DFT results

At the HSE06 ΔSCF on r²SCAN+rVV10 geometries level, a Ta atom (bonded to 5 Cl, and to N of the surface) of intact adsorbed TaCl5 on Si(100)-(2×1):H,NH2 with one of each on every dimer and all NH2 along the same edge of the row (coverage 0.85 × 10¹⁴ cm⁻²) (remark: its lab check passed, but had no case like this; its calibration, in a metal, may not carry over; less sure, as electrons probably drifted into a level that the hole pulls down; less sure for a transition metal in a compound) shows a Ta 4f7/2 core-level binding energy (CLBE, from the surface's pre-adsorption vacuum level, aligned to one measured peak) of 30.77 eV.